Simulation summary

transition-state theory on r²SCAN+rVV10 predicts that ethanol adsorbed on Si(100)-(2×1), with one H on each dimer atom (1.18 nm² cell, gas at 10 Pa) (remark: not checked against measurements) has a log10 of the equilibrium fractional coverage by the intact molecule, ignoring reactions (250 °C) of -8.8. transition-state theory on rev-vdW-DF2//r²SCAN+rVV10 predicts that HfCl4 adsorbed on a full inhibitor layer of ethanethiol (bound by EtSH → C2H5S* + ½ H2; 6.1 per nm²), less one molecule per cell, on W (110), bare (1.48 nm² cell, gas at 10 Pa) (remark: not checked against measurements; it binds more strongly between the inhibitors; rates may be too high at low temperature; with estimated vibrations) has a log10 of the equilibrium fractional coverage by the intact molecule, ignoring reactions (250 °C) of -10.1. transition-state theory on optB88-vdW//r²SCAN+rVV10 predicts that MoO2Cl2 adsorbed on a full inhibitor layer of butylphosphonic acid (bound by BuPO3H2 → PC4H10O3* + ½ H2; 5.6 per nm²) on bare TiN(100) (1.78 nm² cell, gas at 10 Pa) (remark: not checked against measurements; with estimated vibrations) has a log10 of the equilibrium fractional coverage by the intact molecule, ignoring reactions (400 °C) of -9.1. transition-state theory on rev-vdW-DF2//r²SCAN+rVV10 predicts that butanethiol adsorbed on (-111) facet of monoclinic HfO2 bearing 2.3 terminal and 6.9 bridging chlorine atoms per square nanometer (1.31 nm² cell, gas at 10 Pa) (remark: not checked against measurements; includes the strain of a crowded layer) has a log10 of the equilibrium fractional coverage by the intact molecule, ignoring reactions (250 °C) of -9.0. transition-state theory on optB88-vdW//r²SCAN+rVV10 predicts that bis(2,4-dimethylpentadienyl)ruthenium adsorbed on a full inhibitor layer of acetylacetone (enol) (bound by Hacac + NH2* → C5H7O2* + NH3; 3.4 per nm²) on amorphous Si3N4 with 4.3 NH2 and 4.3 NH per nm² (1.16 nm² cell, gas at 10 Pa) (remark: not checked against measurements; one patch of a glass that a learned potential made; the slab has a lower form; with estimated vibrations) has a log10 of the equilibrium fractional coverage by the intact molecule, ignoring reactions (250 °C) of -7.1. transition-state theory on HSE06-D3(BJ)//r²SCAN+rVV10 gives H2 adsorbed on a full inhibitor layer of butyl(dimethylamino)dimethylsilane (bound by SiMe2(nBu)(NMe2) + H* → SiC6H15* + C2H7N; 0.7 per nm²) on SiOCH model surface of methylated a-SiO2 (2.8 Si-CH3/nm², 1.4 OH/nm²) (1.45 nm² cell, gas at 10 Pa) (remark: r2SCAN+rVV10 missed its lab check on layers' densities and losses; one patch of a glass that a learned potential made; the slab may have a lower form) a log10 of the equilibrium fractional coverage by the intact molecule, ignoring reactions (250 °C) of -5.8. transition-state theory on optB88-vdW//r²SCAN+rVV10 predicts that methoxo(methyl)bis(methylcyclopentadienyl)hafnium adsorbed on a full inhibitor layer of acetylacetone (enol) (bound by Hacac → C5H7O2* + ½ H2; 2.5 per nm²) on Ru (0001), bare (1.57 nm² cell, gas at 10 Pa) (remark: not checked against measurements; with estimated vibrations) has a log10 of the equilibrium fractional coverage by the intact molecule, ignoring reactions (250 °C) of -4.2. transition-state theory on optB88-vdW//r²SCAN+rVV10 predicts that (diisopropylamino)silane adsorbed on a full inhibitor layer of aniline (bound by aniline → C6H6N* + ½ H2; 5.4 per nm²), less one molecule per cell, on Cu (111), bare (1.48 nm² cell, gas at 10 Pa) (remark: not checked against measurements; with estimated vibrations) has a log10 of the equilibrium fractional coverage by the intact molecule, ignoring reactions (250 °C) of -8.9. transition-state theory on r²SCAN+rVV10 gives MoO2Cl2 adsorbed on a full inhibitor layer of (diethylamino)trimethylsilane (bound by SiMe3(NEt2) → C4H10N* + SiC3H9*; 1.3 per nm²), less one molecule per cell, on bare Mo(110) (1.54 nm² cell, gas at 10 Pa) (remark: not checked against measurements; with estimated vibrations) a log10 of the equilibrium fractional coverage by the intact molecule, ignoring reactions (400 °C) of 0.0. transition-state theory on rev-vdW-DF2//r²SCAN+rVV10 predicts that RuO4 adsorbed on Ir (111), bare (1.02 nm² cell, gas at 10 Pa) (remark: this method missed its lab check on desorption; a lower, reacted state exists) has a log10 of the equilibrium fractional coverage by the intact molecule, ignoring reactions (250 °C) of 0.0. transition-state theory on HSE06-D3(BJ)//r²SCAN+rVV10 predicts that MoCl5 adsorbed on a full inhibitor layer of ethanol (bound by EtOH + OH* → C2H5O* + H2O; 5.4 per nm²), less one molecule per cell, on amorphous Al2O3 with 7.2 OH per 100 Å² of surface (1.11 nm² cell, gas at 10 Pa) (remark: not checked against measurements; one patch of a glass that a learned potential made; the slab has a lower form; with estimated vibrations) has a log10 of the equilibrium fractional coverage by the intact molecule, ignoring reactions (400 °C) of -8.9. transition-state theory on HSE06-D3(BJ)//r²SCAN+rVV10 predicts that H2O adsorbed on a full inhibitor layer of acetic acid (bound by AcOH + OH* → C2H3O2* + H2O; 3.9 per nm²) on amorphous Ta2O5 with 4.7 OH per 100 Å² of surface (1.27 nm² cell, gas at 10 Pa) (remark: r2SCAN+rVV10 missed its lab check on layers' densities and losses; includes a rearrangement of the surface; one patch of a glass that a learned potential made; the reference surface relaxed to a lower form; the slab has a lower form) has a log10 of the equilibrium fractional coverage by the intact molecule, ignoring reactions (250 °C) of -3.0. transition-state theory on HSE06-D3(BJ)//r²SCAN+rVV10 predicts that tricarbonyl(trimethylenemethane)ruthenium adsorbed on a full inhibitor layer of butylphosphonic acid (bound by BuPO3H2 + OH* → PC4H10O3* + H2O; 1.4 per nm²) on amorphous WO3 with 4.1 × 10¹⁴ OH/cm² (model of W native oxide) (1.46 nm² cell, gas at 10 Pa) (remark: not checked against measurements; one patch of a glass that a learned potential made; with estimated vibrations) has a log10 of the equilibrium fractional coverage by the intact molecule, ignoring reactions (250 °C) of -6.5. transition-state theory on rev-vdW-DF2//r²SCAN+rVV10 gives bis(dimethylamino)dimethylsilane adsorbed on amorphous MoO3 with 4.1 OH per nm² (a model of molybdenum's native oxide) (1.46 nm² cell, gas at 10 Pa) (remark: not checked against measurements; an electron probably moves on adsorption; one patch of a glass that a learned potential made; the adsorbed molecule is an ion) a log10 of the equilibrium fractional coverage by the intact molecule, ignoring reactions (250 °C) of -5.4. transition-state theory on HSE06-D3(BJ)//r²SCAN+rVV10 predicts that MoO2Cl2 adsorbed on a full inhibitor layer of 3-hexyne (bound by hexyne + H* → C6H11*; 2.7 per nm²) on amorphous TiO2 with 4.1 OH per 100 Å² of surface (1.46 nm² cell, gas at 10 Pa) (remark: not checked against measurements; one patch of a glass that a learned potential made; with estimated vibrations) has a log10 of the equilibrium fractional coverage by the intact molecule, ignoring reactions (400 °C) of -7.3.